compound; space group; system; functional; remark; result
polar orthorhombic Hf0.5Zr0.5O2 with Ce substituting for 6.25% of the cations; -; (111) film at -2% biaxial strain, one quasi-random Hf15Zr15Ce2O64 cell; DFT (PBEsol); not checked against measurements; "mean static k value at fixed strain 24.5; out-of-plane static dielectric constant at fixed strain 26.0; ε_∞ (mean) 5.50; static dielectric tensor component ε_11 at fixed strain, with 1 along the long axis a 21.3; low-frequency dielectric constant along [010], clamped cell 26.3; static dielectric constant along the polar c axis at fixed strain 26.0"
regular O atom near the a-SiO2/a-InGaZnO4 interface (model 2); -; 1.8 Å into the amorphous SiO2 from interface 2, total charge +1, reaction: O-H → H on another O, sought towards the channel's middle; HSE06 + transition-state theory with a kT/h prefactor; "one path at one site in one model; not checked against measurements"; "base-10 logarithm of the zero-point-corrected forward rate in s⁻¹ at 125 °C 3.4; base-10 logarithm of the zero-point-corrected forward rate in s⁻¹ at 400 °C 7.5"
fluorinated α-Al2O3(0001), with 15.3 F per nm²; -; ligand transfer F* + Zn(CH3)2 → CH3* + ZnF(CH3), which hands CH3 to a top Al atom (originally bonded to 3 O and 3 F), 1.37 nm² cell; rev-vdW-DF2//r2SCAN+rVV10; "r2SCAN+rVV10 missed its lab check on barriers; a surface atom is also pulled from its site; the product has a lower form"; overall energy barrier, desorption included (largest energy rise from any state to any later state) 2.98 eV
the reaction RuCl2(CO)3* → RuCl2(CO)2* + CO* on Ru/Si-terminated CsCl-type RuSi(110); -; -; optB88-vdW//rev-vdW-DF2; the same calculation in rev-vdW-DF2 missed its lab check; "activation barrier relative to the adsorbed reactant 0.44 eV; transition-state energy referenced to the vapour-phase reactant -2.65 eV"
α-Ti; -; vacancy-mediated gallium diffusion on the titanium sublattice, path: the lowest for long-range travel within one plane; DFT (PBEsol); "a rival form or path lies close; this method missed its lab check"; "diffusion barrier at -1.5% volume change under isotropic (hydrostatic) strain 0.815 eV; diffusion barrier at +1.5% volume change under isotropic (hydrostatic) strain 0.769 eV; diffusion barrier at -2% equibiaxial strain in the (001) plane 0.929 eV; diffusion barrier at +2% equibiaxial strain in the (001) plane 0.629 eV; lowest migration barrier over all orientations with uniaxial stress along [100] giving -1% strain 0.741 eV; lowest migration barrier over all orientations with uniaxial stress along [100] giving +1% strain 0.752 eV"
gas-phase ion-pair formation e⁻ + iPrNH2 → CH3CHNH2⁺ + CH3⁻ + e⁻; -; parent molecule: isopropylamine; ωB97M-V//ωB97X-D3(BJ); not checked against measurements; E_th (thermochemical, 0 K) 9.06 eV
OH-terminated amorphous Ta2O5 (4.7 OH nm⁻²); -; "reaction O-H* + MoO2Cl2 → O-MoO2Cl* + HCl at a full inhibitor layer of butanethiol (bound by BuSH + OH* → C4H9S* + H2O; 3.1 per nm²), 1.27 nm² cell, gas at 10 Pa"; transition-state theory on r2SCAN+rVV10; "not checked against measurements; one patch of a glass that a learned potential made; the slab has a lower form; with estimated vibrations"; "log10 of the net rate per site in s⁻¹ at 250 °C, ignoring competing reactions -1.4; log10 of the net rate per site in s⁻¹ at 400 °C, ignoring competing reactions -1.5; log10 of the net rate per site in s⁻¹ at 550 °C, ignoring competing reactions -1.5"
OH-terminated amorphous SiO2 (4.1 OH nm⁻²); -; "TiCl4 adsorbed on a full inhibitor layer of bis(dimethylamino)dimethylsilane (bound by SiMe2(NMe2)2 + H* → SiC4H12N* + C2H7N; 2.1 per nm²), 1.45 nm² cell, gas at 10 Pa"; transition-state theory on HSE06-D3(BJ)//r2SCAN+rVV10; "not checked against measurements; one patch of a glass that a learned potential made; the slab has a lower form; with estimated vibrations"; log10 θ_mol,eq (fractional, non-reactive) at 250 °C -7.2
C-doped t-ZrO2 (P42/nmc, 3.12% C on cation sites); -; stress-free, one quasi-random Zr31CO64 cell; DFT-LDA; the same calculation in r2SCAN+rVV10 missed its lab check; E − E_Pca2_1 8.5 meV per formula unit
hydroxylated monoclinic HfO2(-111) surface (2.3 terminal OH/nm², 2.3 bridging OH/nm²); -; "surface Hf atom (bonded to 6 O, and to F of the adsorbate; 1.6 Å below the adsorbate-free surface's top heavy atom; one of 2 alike) beside intact adsorbed SiF4, coverage 0.76 per nm²"; PBEsol ΔSCF on r2SCAN+rVV10 geometries; "its lab check passed, but had no case like this; less sure for a transition metal in a compound"; Hf 4f7/2 chemical shift referenced to the substrate's own Hf 4f7/2 line 0.31 eV
Sc3RuC4; Immm; r2SCAN structure, axes a < b < c; r2SCAN+SOC; the lattice has imaginary phonons at 295 K in one or more functionals; "(ρ₀λ)_a, constant mean free path 23.7 ×10⁻¹⁶ Ω m²; ρ₀λ product along b (constant mean free path approximation) 15.6 ×10⁻¹⁶ Ω m²; (ρ₀λ)_c, constant mean free path 72.1 ×10⁻¹⁶ Ω m²; ρλ (constant λ, from direction-averaged σ) 24.9 ×10⁻¹⁶ Ω m²"
a-Si3N4 surface bearing 4.3 NH2 groups and 4.3 NH groups per nm²; -; "reaction [C11H19O2]* + Hf(NMe2)4 → NMe2* + [C11H19O2]Hf(NMe2)3 (Hf(NMe2)4 = tetrakis(dimethylamido)hafnium) at a full inhibitor layer of 2,2,6,6-tetramethyl-3,5-heptanedione (enol) (bound by Hthd + NH2* → C11H19O2* + NH3; 1.7 per nm²), 1.16 nm² cell, gas at 10 Pa"; transition-state theory on optB88-vdW//r2SCAN+rVV10; "not checked against measurements; from a constrained structure, not a true saddle; its edge-sharing tetrahedra may be unusually reactive; one patch of a glass that a learned potential made; the slab has a lower form; with estimated vibrations"; log10 of the first-order rate constant for reaction of the adsorbed species, in s⁻¹, at 250 °C -59.8
the gas-phase reaction SiH2F2 → SiF2 + H2; -; -; transition-state theory on PBE0-D3(BJ) with Lindemann falloff; the same calculation in ωB97M-V missed its lab check on main-group rates; log10(k_uni/s⁻¹) at 300 °C, 100 Pa N2 buffer gas -17.9
gaseous InH2(NiPr2); -; name: (diisopropylamido)dihydridoindium; ωB97M-V//ωB97X-D3(BJ); -; "N 2p character of the vertically ionized orbital 72 %; C 2p character of the vertically ionized orbital 13 %; In 5p character of the vertically ionized orbital 7 %; RMS radius of the orbital vacated by vertical ionization 1.6 Å"
P42/nmc-phase HfO2 with 6.25% Si cation substitution and uncompensated vacancies on 1.56% of the O sites; -; stress-free, one quasi-random Hf30Si2O63 cell; HSE06 hybrid DFT; "not checked against measurements; the tetragonal cell is distorted, and is tetragonal only on average"; computed bandgap energy (counting any defect levels) 2.54 eV
8-formula-unit brookite TiO2 cell containing 2 Nd in place of Ti and 1 vacant O site; -; lowest arrangement found, stress-free, space group P-1; r2SCAN+rVV10; "not checked against measurements; the brookite cell is probably only metastable; the brookite cell is partly reconstructed; the brookite cell's phonons weren't tested"; "shortest cell length 5.684 Å; intermediate unit-cell length 5.745 Å; maximum lattice parameter 9.912 Å; volume per formula unit 39.96 Å^3; maximum atomic displacement from ideal positions 1.27 Å"